Relaxed structures from a DFT study of an O vacancy near the interface of Al2O3 on In0.5Ga0.5As(110)

They can include metastable forms and reference structures, such as a clean host or a free molecule. Learned potentials proposed many of the starting structures, and made any amorphous part.

A periodic cell (Al60As54Ga30H4In24O89), relaxed in r2SCAN:
261
Lattice="11.849 0 0 0 12.4576 0 0.4713 -0.3127 30.4117" pbc="T T T"
As 1.624 4.087 0.156
As 1.61 8.2 0.196
As 7.367 8.244 0.175
As 1.597 12.38 0.337
As 7.83 4.113 0.411
Ga 3.07 6.151 0.491
Ga 9.088 1.877 0.635
Ga 8.903 6.435 0.655
Ga 8.939 10.026 0.717
As 7.729 12.266 0.801
Ga 2.713 2.043 0.877
Ga 2.712 10.259 0.852
H 8.519 12.28 2.094
In 0.207 4.093 2.371
In 0.259 8.186 2.447
In 6.107 4.123 2.475
In 6.055 8.174 2.461
In 0.151 12.314 2.525
As 10.473 1.992 2.642
As 4.436 2.08 2.618
As 4.426 6.127 2.577
As 10.423 6.165 2.569
As 4.397 10.215 2.631
As 10.425 10.204 2.657
In 5.829 12.363 2.694
As 1.68 4.076 4.588
As 7.639 4.06 4.615
Ga 9.013 6.141 4.641
As 1.728 8.176 4.628
As 7.609 8.194 4.599
As 1.72 12.354 4.644
Ga 3.052 2.013 4.701
Ga 8.979 1.974 4.656
Ga 3.116 6.111 4.662
Ga 3.06 10.263 4.72
Ga 8.969 10.267 4.67
As 7.579 12.356 4.68
As 10.342 1.965 6.729
In 6.043 4.046 6.716
In 11.94 4.046 6.679
As 4.433 6.11 6.744
As 10.345 6.121 6.728
In 6.034 8.185 6.708
In 11.939 8.198 6.675
As 10.342 10.28 6.725
In 11.948 12.354 6.701
As 4.419 1.983 6.771
As 4.439 10.268 6.768
In 6.02 12.362 6.793
Ga 3.027 1.981 8.835
Ga 8.992 1.966 8.821
As 1.654 4.046 8.797
As 7.627 4.036 8.814
Ga 3.033 6.117 8.785
Ga 8.99 6.116 8.813
As 1.665 8.195 8.774
As 7.632 8.193 8.794
Ga 3.043 10.265 8.818
Ga 8.984 10.279 8.801
As 1.68 12.347 8.793
As 7.619 12.355 8.863
As 4.435 6.108 10.816
In 6 -0.094 10.938
As 4.396 1.966 10.91
As 10.314 1.961 10.924
In 6.011 4.021 10.887
In 11.932 4.03 10.912
As 10.319 6.104 10.915
In 6.026 8.181 10.871
In 11.92 8.198 10.861
As 4.443 10.259 10.863
As 10.305 10.273 10.888
In 11.927 12.343 10.866
Ga 3.103 6.124 12.877
As 1.731 8.192 12.893
Ga 8.844 10.305 12.91
As 1.776 12.312 12.887
Ga 3.086 1.962 13.027
Ga 8.907 1.953 12.995
As 7.496 4.012 13.049
As 1.746 4.052 12.961
Ga 8.883 6.073 12.958
As 7.551 8.172 12.999
Ga 3.148 10.244 12.962
As 7.489 -0.086 13.085
In 11.805 8.201 14.805
In 11.842 12.293 14.751
As 10.454 1.996 14.939
As 10.246 10.257 14.892
In 11.996 4.072 15.023
As 4.332 6.145 15.016
As 10.311 6.074 14.961
As 4.459 10.291 15.095
As 4.356 1.888 15.217
In 5.891 4.018 15.194
In 6.019 8.182 15.156
In 6.201 -0.09 15.459
Ga 2.522 6.354 16.697
Ga 2.712 9.94 16.803
As 7.894 3.869 16.973
As 1.486 12.177 16.973
Ga 2.696 2.006 17.073
Ga 8.996 6.065 17.056
As 1.019 8.207 17.114
Ga 9.169 10.321 17.139
Ga 9.538 1.829 17.235
As 1.402 4.189 17.337
As 7.671 8.164 17.255
As 7.891 -0.007 17.505
H 3.447 9.586 18.239
H 7.248 3.86 18.346
O 3.556 6.685 18.264
O 10.697 2.808 18.47
Al 11.344 11.441 18.527
O 3.37 1.503 18.877
O 9.951 5.605 18.866
O 10.543 0.404 19.014
O 5.031 4.142 19.087
Al 11.263 4.423 19.101
Al 2.153 0.131 19.338
Al 3.869 5.39 19.395
Al 3.893 8.006 19.411
O 5.27 9.124 19.555
O 5.843 11.903 19.594
Al 7.101 8.634 19.685
Al 9.84 9.319 19.732
O 0.804 11.142 19.682
O 8.01 10.13 19.814
Al 11.144 1.766 19.939
Al 4.085 2.747 19.943
O 8.852 7.872 19.922
O 2.845 4.162 20.192
O 1.113 1.359 20.259
Al 9.017 6.203 20.252
O 2.322 8.37 20.314
Al 4.868 10.712 20.263
O 3.174 11.297 20.267
O 6.003 2.384 20.41
Al 6.3 4.11 20.351
O 0.713 5.719 20.396
O 4.594 6.658 20.421
O 7.374 5.523 20.494
Al 1.884 10.091 20.514
Al 6.321 0.694 20.609
O 11.379 8.601 20.641
O 10.939 3.609 20.732
Al 0.827 7.41 20.863
O 10.138 10.715 20.906
O 8.033 0.499 21.11
Al 8.464 11.222 21.057
Al 1.711 4.666 21.446
O 6.772 8.059 21.432
O 3.606 2.178 21.619
Al 5.959 6.448 21.556
O 10.632 1.192 21.66
Al 1.916 1.828 21.747
O 5.464 4.608 21.845
O 9.848 5.997 21.858
O 5.337 0.455 22.032
Al 11.27 9.959 22.013
O 5.072 10.27 22.027
Al 8.979 1.441 22.231
Al 10.213 4.252 22.21
O 1.248 10.002 22.161
O 1.202 3.248 22.466
O 8.752 3.181 22.599
Al 6.533 9.372 22.593
O 7.839 10.594 22.584
O 2.662 5.486 22.685
O 0.605 7.111 22.693
O 1.479 0.536 22.904
Al 4.898 1.998 22.94
Al 11.53 0.441 22.978
Al 10.668 7.189 23.003
O 5.219 6.656 23.139
O 10.484 8.911 23.219
Al 4.775 11.655 23.152
Al 4.371 5.078 23.288
O 11.109 11.287 23.346
O 11.173 4.431 23.676
Al 1.992 9.696 23.723
O 8.998 0.524 23.759
O 2.918 8.218 23.832
O 6.478 1.97 23.899
Al 1.996 6.654 23.894
O 4.332 3.458 23.991
O 4.124 0.772 24.111
Al 7.61 3.303 24.113
O 3.237 10.931 24.108
Al 0.561 3.078 24.226
O 6.144 8.781 24.193
Al 7.927 11.548 24.211
O 6.183 11.667 24.189
O 11.317 1.626 24.277
Al 2.382 0.609 24.448
Al 4.56 7.693 24.388
O 10.143 6.728 24.616
Al 10.733 10.083 24.628
O 6.955 4.765 24.654
O 2.115 2.292 24.909
O 3.635 6.057 24.888
O 0.73 9.716 24.93
O 8.894 10.311 25.021
Al 9.756 1.419 25.134
Al 11.255 5.361 25.239
Al 5.879 0.617 25.286
O 8.878 2.94 25.328
O 0.934 6.419 25.373
Al 3.734 2.854 25.533
O 12.12 3.862 25.813
O 7.602 0.293 25.911
Al 6.57 8.536 25.905
Al 3.336 11.046 25.939
O 2.099 -0.144 26.013
O 7.544 7.036 26.063
O 4.838 8.194 26.129
Al 9.296 7.047 26.152
O 4.981 1.823 26.341
Al 6.874 5.337 26.278
O 4.919 11.521 26.338
O 10.804 10.309 26.42
Al 3.811 5.649 26.62
O 3.014 4.029 26.705
O 10.226 5.659 26.749
O 10.148 1.411 26.824
O 2.548 9.74 26.82
Al 0.685 9.95 26.779
Al 9.004 10.096 26.823
O 7.139 9.834 26.953
Al 9.004 3.062 27.125
O 5.397 5.454 27.073
Al 1.204 6.824 27.127
Al 1.347 3.688 27.212
O 9.467 8.365 27.306
O 2.918 6.983 27.426
O 7.763 4.326 27.465
Al 3.754 8.585 27.513
O 12.181 8.279 27.59
Al 7.891 0.313 27.664
Al 5.753 10.755 27.713
Al 1.785 0.351 27.779
O 0.966 1.999 27.781
O 0.764 5.272 27.93
O 0.535 11.49 27.946
O 9.087 11.488 27.981
Al 4.953 1.236 28.099
Al 11.112 1.861 28.219
O 8.036 1.976 28.171
O 6.274 -0.104 28.328
O 3.388 0.582 28.304
O 10.415 3.504 28.283
Al 10.878 5.209 28.338
O 4.74 9.595 28.496
Al 10.696 8.251 28.63
Al 6.977 3.318 28.819
Al 10.749 11.489 28.763
O 5.447 2.603 29.013
O 10.535 6.596 29.352
O 10.714 0.721 29.481
O 10.601 9.822 29.483
H 4.606 5.848 29.751

A periodic cell (Al60As54Ga30H4In24O89), relaxed in r2SCAN:
261
Lattice="11.849 0 0 0 12.4576 0 0.4713 -0.3127 30.4117" pbc="T T T"
As 1.59 4.082 0.166
As 1.562 8.201 0.213
As 7.348 8.236 0.158
As 1.555 12.381 0.342
As 7.802 4.102 0.399
Ga 3.027 6.156 0.503
Ga 9.063 1.867 0.631
Ga 8.882 6.422 0.638
Ga 8.923 10.012 0.712
As 7.704 12.258 0.795
Ga 2.674 2.037 0.887
Ga 2.664 10.263 0.867
H 8.491 12.27 2.09
In 0.163 4.105 2.378
In 6.02 8.191 2.441
In 6.066 4.14 2.457
In 0.215 8.201 2.465
In 0.106 12.331 2.531
As 4.395 2.096 2.623
As 4.384 6.147 2.586
As 10.381 6.179 2.567
As 4.358 10.232 2.635
As 10.428 2.007 2.653
As 10.383 10.219 2.67
In 5.794 12.381 2.683
As 1.632 4.115 4.596
As 7.584 4.101 4.608
Ga 8.959 6.181 4.622
As 1.682 8.218 4.646
As 7.553 8.234 4.594
Ga 3.002 2.05 4.703
Ga 8.925 2.015 4.665
Ga 3.068 6.152 4.672
Ga 3.014 10.306 4.724
Ga 8.916 10.304 4.675
As 1.667 12.393 4.654
As 7.528 12.395 4.685
In 11.886 -0.04 6.709
In 5.981 4.104 6.706
In 11.883 4.103 6.684
As 10.291 6.184 6.699
In 5.969 8.248 6.7
In 11.884 8.264 6.689
As 10.28 10.342 6.735
In 5.965 -0.033 6.8
As 4.359 2.041 6.776
As 10.277 2.027 6.751
As 4.372 6.17 6.762
As 4.38 10.334 6.777
As 1.602 -0.025 8.812
Ga 2.96 2.057 8.836
Ga 8.92 2.053 8.849
As 1.586 4.122 8.812
As 7.555 4.124 8.806
Ga 2.963 6.198 8.804
Ga 8.92 6.202 8.758
As 1.603 8.282 8.796
As 7.557 8.278 8.792
Ga 2.975 10.357 8.821
Ga 8.915 10.363 8.808
As 7.55 -0.018 8.885
As 10.273 6.21 10.821
In 11.855 0.001 10.898
As 4.32 2.069 10.913
In 5.925 4.125 10.871
In 11.863 4.116 10.931
As 4.342 6.214 10.85
In 5.933 8.291 10.862
In 11.852 8.32 10.881
As 4.356 10.377 10.874
As 10.232 10.384 10.896
In 5.929 0.012 10.965
As 10.225 2.062 10.976
Ga 8.805 6.183 12.797
As 1.668 0.023 12.944
Ga 2.989 6.264 12.909
As 1.643 8.35 12.938
Ga 8.777 10.408 12.919
Ga 3.038 2.096 13.046
As 7.427 4.139 13.014
As 1.654 4.169 13.002
As 7.467 8.277 12.983
Ga 3.042 10.414 12.963
As 7.404 0.001 13.133
Ga 8.807 2.051 13.059
As 10.289 6.202 14.738
In 11.695 8.376 14.829
In 11.756 0.014 14.85
As 10.162 10.437 14.912
As 10.269 2.131 15.107
In 11.897 4.129 15.077
As 4.173 6.323 15.057
In 5.874 8.367 15.113
As 4.312 10.445 15.103
As 4.397 2.095 15.189
In 5.86 4.271 15.166
In 6.128 0.052 15.525
Ga 8.656 6.407 16.468
Ga 2.362 6.348 16.794
Ga 2.582 10.176 16.875
As 1.466 -0.086 16.974
Ga 2.765 1.997 17.04
As 7.544 4.438 17.216
As 0.795 8.233 17.228
As 7.619 8.484 17.165
Ga 9.228 10.469 17.211
As 1.357 4.172 17.362
Ga 9.751 1.594 17.527
As 7.815 0.082 17.615
H 6.575 5.393 17.882
H 3.325 9.736 18.206
O 3.463 6.602 18.321
O 10.637 2.946 18.623
O 3.325 1.499 18.852
O 10.628 0.513 18.979
O 5.037 4.039 19.098
Al 10.57 7.927 19.059
Al 10.904 11.246 19.11
O 10.333 6.026 19.172
Al 2.124 0.095 19.319
Al 11.398 4.557 19.251
Al 3.848 5.265 19.397
O 5.507 12.104 19.394
Al 3.91 7.863 19.487
O 5.189 9.029 19.45
Al 7.118 8.645 19.646
O 0.74 11.047 19.653
O 8.892 7.94 19.803
Al 4.127 2.631 19.95
Al 11.201 1.859 20.028
O 2.873 4.036 20.234
O 7.276 10.281 20.154
Al 4.979 10.678 20.154
O 1.117 1.318 20.307
Al 6.334 4.03 20.337
O 3.163 11.251 20.251
O 6.062 2.318 20.425
Al 8.976 6.275 20.376
O 4.623 6.515 20.42
O 2.395 8.316 20.354
Al 6.347 0.606 20.502
O 7.428 5.434 20.493
O 0.87 5.666 20.462
Al 1.907 10.048 20.472
O 11.483 8.369 20.571
O 10.148 10.755 20.71
O 11.051 3.665 20.843
Al 1.006 7.326 21.015
O 8.055 0.392 21.078
Al 8.459 11.088 21.063
O 6.827 7.925 21.362
Al 1.785 4.552 21.516
O 3.653 2.054 21.621
Al 5.995 6.347 21.551
O 10.63 1.186 21.666
Al 1.963 1.734 21.785
O 5.532 4.523 21.858
Al 11.205 9.869 21.853
O 5.447 0.367 22.002
O 9.806 5.979 21.963
O 5.12 10.206 21.954
O 1.202 9.868 22.093
Al 8.951 1.365 22.219
Al 10.206 4.222 22.286
O 1.266 3.154 22.533
Al 6.614 9.323 22.469
O 8.76 3.121 22.607
O 7.979 10.48 22.64
O 2.724 5.415 22.721
O 0.66 7.032 22.781
O 1.478 0.443 22.918
Al 4.963 1.895 22.913
Al 11.52 0.378 22.973
O 5.258 6.584 23.123
Al 10.718 7.13 23.053
O 10.477 8.845 23.109
Al 4.835 11.569 23.094
O 11.08 11.202 23.233
Al 4.445 4.996 23.312
O 11.198 4.379 23.728
Al 1.998 9.617 23.654
O 9.024 0.454 23.75
O 2.959 8.152 23.805
O 6.519 1.89 23.902
O 4.367 3.365 23.981
Al 2.078 6.571 23.957
O 4.165 0.675 24.069
Al 7.62 3.242 24.123
O 6.204 8.728 24.099
O 3.252 10.849 24.054
Al 7.975 11.453 24.205
O 6.231 11.583 24.166
O 11.33 1.546 24.296
Al 0.589 2.987 24.269
Al 4.622 7.664 24.338
Al 2.425 0.511 24.433
Al 10.757 10.008 24.553
O 6.942 4.7 24.658
O 10.244 6.727 24.683
O 2.152 2.189 24.93
O 3.704 6.002 24.902
O 0.744 9.642 24.867
O 8.93 10.207 25.017
Al 9.752 1.348 25.141
Al 5.916 0.527 25.265
O 8.893 2.883 25.33
Al 11.321 5.311 25.286
O 1.01 6.344 25.423
Al 3.766 2.771 25.525
O 12.174 3.796 25.846
Al 6.643 8.512 25.818
O 7.655 0.223 25.9
Al 3.375 10.948 25.886
O 2.137 -0.245 25.996
O 7.604 6.996 26.032
O 4.904 8.173 26.07
Al 9.352 7.005 26.195
O 5.009 1.733 26.32
Al 6.914 5.304 26.277
O 4.951 11.444 26.305
O 10.848 10.248 26.361
Al 3.868 5.583 26.632
O 3.067 3.962 26.706
Al 0.715 9.887 26.733
O 10.174 1.375 26.83
O 10.264 5.596 26.778
O 2.579 9.649 26.768
Al 9.062 10.038 26.816
O 7.186 9.781 26.92
Al 9.042 3.01 27.129
O 5.454 5.431 27.105
Al 1.402 3.628 27.245
Al 1.265 6.774 27.167
O 9.513 8.322 27.348
O 2.985 6.928 27.436
O 7.8 4.278 27.454
Al 3.818 8.527 27.463
O 12.22 8.229 27.592
Al 7.933 0.255 27.657
Al 5.795 10.686 27.68
Al 1.82 0.275 27.756
O 1.006 1.93 27.788
O 0.562 11.422 27.931
O 0.809 5.221 27.957
O 9.14 11.433 27.971
Al 4.981 1.16 28.081
Al 11.149 1.808 28.227
O 8.056 1.924 28.164
O 6.309 -0.172 28.302
O 3.418 0.502 28.299
O 10.449 3.449 28.307
Al 10.92 5.153 28.368
O 4.776 9.536 28.466
Al 10.753 8.211 28.659
Al 6.987 3.27 28.789
Al 10.791 11.444 28.779
O 5.461 2.544 28.98
O 10.564 6.551 29.372
O 10.732 0.674 29.489
O 10.633 9.784 29.51
H 4.565 5.849 29.766

A periodic cell (Al60As54Ga30H4In24O89, charge +2), relaxed in r2SCAN:
261
Lattice="11.849 0 0 0 12.4576 0 0.4713 -0.3127 30.4117" pbc="T T T"
As 1.585 4.049 0.172
As 1.568 8.156 0.212
As 7.351 8.231 0.176
As 7.806 4.092 0.413
As 1.542 12.335 0.359
Ga 3.032 6.112 0.51
Ga 9.076 1.872 0.625
Ga 8.882 6.413 0.647
Ga 8.922 10.016 0.722
As 7.713 12.256 0.789
Ga 2.642 1.998 0.917
Ga 2.671 10.218 0.86
H 8.493 12.275 2.087
In 0.167 4.072 2.381
In 6.073 4.095 2.473
In 6.03 8.15 2.458
In 0.219 8.158 2.457
As 4.4 2.05 2.627
As 4.399 6.103 2.591
As 10.384 6.141 2.579
As 4.368 10.186 2.632
In 0.116 12.287 2.553
As 10.442 1.97 2.653
As 10.393 10.18 2.679
In 5.798 12.336 2.676
As 7.603 4.036 4.624
As 1.652 4.058 4.596
Ga 8.972 6.119 4.643
As 1.698 8.155 4.636
As 7.575 8.173 4.61
Ga 3.018 1.992 4.707
Ga 8.944 1.953 4.659
Ga 3.087 6.093 4.671
Ga 3.027 10.242 4.715
Ga 8.933 10.244 4.684
As 1.687 12.334 4.673
As 7.55 12.333 4.667
In 6.01 4.026 6.719
In 11.904 4.033 6.672
As 10.306 6.102 6.738
In 6.003 8.169 6.712
In 11.902 8.176 6.669
In 11.911 12.339 6.724
As 4.386 1.965 6.78
As 10.307 1.951 6.75
As 4.407 6.093 6.76
As 4.407 10.249 6.767
As 10.311 10.262 6.754
In 5.982 12.343 6.757
Ga 2.985 1.975 8.823
Ga 8.95 1.956 8.831
As 1.624 4.04 8.796
As 7.582 4.024 8.84
Ga 3.012 6.105 8.79
Ga 8.954 6.095 8.815
As 1.635 8.176 8.775
As 7.603 8.175 8.813
Ga 3.004 10.247 8.795
Ga 8.948 10.263 8.82
As 1.647 12.334 8.83
As 7.591 12.34 8.829
In 5.931 -0.098 10.84
In 11.874 8.171 10.833
As 4.407 10.232 10.841
As 4.355 1.973 10.908
In 5.983 4.02 10.922
In 11.91 4.015 10.899
As 4.394 6.116 10.856
As 10.29 6.082 10.925
In 6.014 8.174 10.888
As 10.287 10.263 10.933
In 11.899 12.335 10.903
As 10.296 1.95 10.952
Ga 3.044 6.091 12.895
As 1.62 8.194 12.921
Ga 3.094 10.2 12.901
Ga 8.806 10.327 12.915
As 1.77 12.289 12.938
As 7.461 -0.066 12.966
Ga 8.927 1.943 13.026
Ga 3.088 1.951 13.027
As 1.704 4.023 12.972
Ga 8.871 6.079 12.96
As 7.544 8.179 13.039
As 7.517 4.006 13.082
In 12.009 -0.149 14.939
In 11.733 8.19 14.891
As 10.54 1.987 15.028
In 11.99 4.147 15.046
As 4.314 6.079 15.002
As 10.211 6.091 15.038
As 4.402 10.186 15.008
As 9.98 10.603 15.14
As 4.407 1.889 15.203
In 5.961 3.989 15.235
In 5.987 8.09 15.166
In 6.118 12.22 15.233
Ga 2.536 6.376 16.677
As 8.386 11.912 16.731
Ga 2.75 9.857 16.769
Ga 2.763 2.184 17.044
As 7.945 3.633 17.083
Ga 8.955 5.911 17.19
As 0.99 8.251 17.159
As 1.812 12.262 17.22
As 1.406 4.271 17.343
Ga 9.847 1.792 17.384
As 7.465 7.882 17.35
Ga 9.227 9.658 17.364
H 3.572 9.577 18.11
O 3.541 6.723 18.25
H 7.309 3.654 18.463
O 10.676 3.105 18.558
O 3.629 1.746 18.779
Al 3.709 -0.016 18.891
O 10.603 0.691 18.88
O 9.98 5.831 18.951
O 5.126 4.274 19.104
Al 0.335 -0.01 19.162
Al 11.338 4.682 19.232
O 5.441 12.194 19.263
Al 3.907 5.459 19.392
Al 3.86 8.027 19.411
O 5.24 9.074 19.47
Al 10.155 9.2 19.603
Al 7.037 8.676 19.77
Al 4.181 2.911 19.981
O 8.787 8.12 20.003
Al 10.941 2.103 20.073
O 0.51 11.025 20.133
O 3.371 11.172 20.139
O 0.841 1.426 20.227
O 2.897 4.222 20.18
O 7.121 10.432 20.17
Al 8.996 6.419 20.332
O 2.332 8.442 20.268
Al 5.227 10.641 20.284
O 6.035 2.442 20.375
Al 6.392 4.184 20.365
O 0.783 5.76 20.388
Al 6.274 0.735 20.482
O 7.406 5.627 20.51
O 4.538 6.712 20.462
O 11.434 8.525 20.64
Al 1.972 10.185 20.564
O 10.955 3.811 20.805
O 9.913 10.554 20.763
Al 0.932 7.451 20.921
O 7.938 0.479 21.024
Al 8.357 11.186 21.142
O 3.617 2.14 21.53
Al 1.776 4.682 21.47
O 6.747 8.059 21.489
O 10.335 1.342 21.637
Al 1.898 1.79 21.607
Al 5.914 6.482 21.581
O 5.493 4.64 21.832
Al 11.332 10.111 21.832
O 5.295 0.317 21.858
O 9.873 6.166 21.89
O 5.089 10.204 22.054
O 1.329 9.927 22.184
Al 8.568 1.573 22.321
Al 10.22 4.423 22.263
O 1.24 3.231 22.381
O 8.795 3.403 22.591
O 2.725 5.431 22.748
O 0.698 7.118 22.72
Al 6.568 9.37 22.67
O 7.855 10.61 22.711
O 1.42 0.552 22.8
Al 11.41 0.575 22.836
Al 4.973 1.934 22.825
Al 10.757 7.316 23.017
O 10.583 9.029 23.131
Al 4.747 11.616 23.105
O 6.776 2.099 23.183
O 5.232 6.652 23.18
O 11.08 11.387 23.189
Al 4.474 5.035 23.37
O 11.277 4.537 23.652
Al 2.007 9.638 23.737
O 8.949 0.585 23.801
Al 2.065 6.615 23.942
O 2.959 8.185 23.926
O 4.137 0.742 23.999
O 4.459 3.35 23.964
Al 7.599 3.454 24.001
O 3.23 10.914 24.091
O 11.324 1.723 24.18
Al 0.621 3.122 24.157
O 6.132 11.682 24.171
Al 2.364 0.58 24.34
O 6.161 8.77 24.261
Al 7.902 11.605 24.295
Al 4.6 7.667 24.455
Al 10.747 10.175 24.545
O 10.217 6.821 24.621
O 6.76 4.748 24.697
O 2.142 2.274 24.82
O 3.706 5.99 24.943
O 0.744 9.801 24.918
Al 9.798 1.553 25.047
O 8.898 10.351 25.035
Al 11.316 5.407 25.237
O 8.802 2.998 25.277
O 0.991 6.431 25.405
Al 5.701 0.247 25.546
Al 3.751 2.777 25.48
O 12.166 3.871 25.767
O 7.465 0.192 25.95
Al 3.247 10.976 25.919
O 2.118 -0.127 25.959
Al 6.589 8.512 25.967
O 7.572 7.01 26.066
Al 9.33 7.067 26.148
O 4.86 8.164 26.197
O 4.936 1.684 26.323
Al 6.851 5.343 26.328
O 10.804 10.305 26.378
O 4.852 11.341 26.388
O 10.118 1.466 26.747
O 3.053 3.952 26.687
Al 3.835 5.59 26.684
O 10.251 5.664 26.721
O 2.52 9.684 26.841
Al 0.654 9.924 26.773
Al 9.028 10.1 26.82
O 7.139 9.819 27.011
Al 8.969 3.05 27.091
Al 1.362 3.669 27.179
O 5.413 5.463 27.193
Al 1.217 6.81 27.167
O 9.465 8.372 27.32
O 7.764 4.323 27.468
O 2.929 6.935 27.468
O 12.166 8.259 27.596
Al 3.744 8.54 27.559
Al 7.852 0.284 27.682
Al 1.762 0.351 27.723
O 0.944 1.988 27.733
Al 5.736 10.667 27.818
O 0.768 5.237 27.927
O 0.526 11.49 27.919
O 9.093 11.5 27.972
Al 4.904 1.231 28.149
O 7.999 1.958 28.137
Al 11.086 1.865 28.172
O 6.212 -0.136 28.33
O 3.349 0.55 28.311
O 10.383 3.499 28.256
Al 10.873 5.191 28.32
Al 10.687 8.239 28.647
O 4.705 9.532 28.589
Al 6.965 3.318 28.811
Al 10.752 11.491 28.771
O 5.424 2.619 28.988
O 10.52 6.571 29.346
O 10.696 0.735 29.446
O 10.596 9.822 29.488
H 4.573 5.81 29.778
